Calculated properties

HSE06-D3(BJ)//r²SCAN+rVV10 predicts that isopropoxodimethylaluminium adsorbed on Cu2O(100) with 5.6 bridging OH per nm² (a model of copper's native oxide) (1.43 nm² cell) (remark: not checked against measurements; includes a rearrangement of the surface) has a molecular ΔE_ads (negative for binding) of -1.86 eV.
rev-vdW-DF2//r²SCAN+rVV10 gives MoO2Cl2 adsorbed on a full inhibitor layer of butanethiol (bound by BuSH → C4H9S* + H*; 0.7 per nm²) on dehydrated surface of amorphous SiO₂ bearing strained, exposed Si centers and 1.4 free OH groups per square nanometer (simulation cell cross-section 1.45 nm²) (remark: not checked against measurements; one patch of a glass that a learned potential made; the slab has a lower form) a molecular ΔE_ads (negative for binding) of -0.53 eV.
optB88-vdW//r²SCAN+rVV10 predicts that bis(ethylbenzene)molybdenum adsorbed on a full inhibitor layer of acetylacetone (enol) (bound by Hacac → C5H7O2* + ½ H2; 3.4 per nm²) on clean TiN (100) facet (simulation cell cross-section 1.78 nm²) (remark: not checked against measurements) has a molecular ΔE_ads (negative for binding) of -0.89 eV.
optB88-vdW//r²SCAN+rVV10 predicts that HfCl4 adsorbed on a full inhibitor layer of 1,3-dimethylimidazol-2-ylidene (bound by IMe → C5H7N2* + ½ H2; 3.4 per nm²), less one molecule per cell, on clean tungsten (110) surface (simulation cell cross-section 1.48 nm²) (remark: not checked against measurements; a better pose may have been missed) has a molecular ΔE_ads (negative for binding) of -0.77 eV.
optB88-vdW//r²SCAN+rVV10 gives aniline adsorbed on hydroxylated monoclinic HfO₂(1̄11) surface with 2.3 terminal and 2.3 bridging OH groups per nm² (simulation cell cross-section 1.31 nm²) (remark: not checked against measurements) a molecular ΔE_ads (negative for binding) of -1.66 eV.
optB88-vdW//r²SCAN+rVV10 predicts that acetylacetone (enol) adsorbed on clean molybdenum (110) surface (simulation cell cross-section 1.12 nm²) (remark: not checked against measurements) has a molecular ΔE_ads (negative for binding) of -2.43 eV.
rev-vdW-DF2//r²SCAN+rVV10 predicts that imidazole adsorbed on amorphous Al2O3 with 7.2 OH per nm² (1.11 nm² cell) (remark: not checked against measurements; one patch of a glass that a learned potential made; the slab has a lower form) has a molecular ΔE_ads (negative for binding) of -1.46 eV.
RPBE//r²SCAN+rVV10 gives pyridine adsorbed on clean copper (111) surface (simulation cell cross-section 0.88 nm²) (remark: not checked against measurements) a molecular ΔE_ads (negative for binding) of 0.01 eV.
rev-vdW-DF2//r²SCAN+rVV10 gives bis(ethylcyclopentadienyl)ruthenium adsorbed on a full inhibitor layer of trimethylamine (bound by NMe3 → C3H8N* + ½ H2; 3.2 per nm²) on clean ruthenium (0001) surface (simulation cell cross-section 1.57 nm²) (remark: not checked against measurements) a molecular ΔE_ads (negative for binding) of -0.68 eV.
ωB97M-V//r²SCAN+rVV10 predicts that 1,3-dimethylimidazol-2-ylidene adsorbed on a-Si₃N₄ with 4.3 NH₂/nm² and 4.3 NH/nm² (simulation cell cross-section 1.16 nm²) (remark: not checked against measurements; one patch of a glass that a learned potential made; the slab has a lower form) has a molecular ΔE_ads (negative for binding) of -1.01 eV.
HSE06-D3(BJ)//r²SCAN+rVV10 predicts that bis(2,4-dimethylpentadienyl)ruthenium adsorbed on amorphous TiO₂ surface with an OH density of 4.1 nm⁻² (simulation cell cross-section 1.46 nm²) (remark: not checked against measurements; one patch of a glass that a learned potential made) has a molecular ΔE_ads (negative for binding) of -1.53 eV.
optB88-vdW//r²SCAN+rVV10 gives MoO2Cl2 adsorbed on a full inhibitor layer of (dimethylamino)trimethylsilane (bound by SiMe3(NMe2) + H* → SiC3H9* + C2H7N; 3.0 per nm²), less one molecule per cell, on hydroxylated m-ZrO₂(1̄11), bridging OH coverage 4.5 nm⁻² (simulation cell cross-section 1.33 nm²) (remark: not checked against measurements; includes a rearrangement of the surface) a molecular ΔE_ads (negative for binding) of -1.93 eV.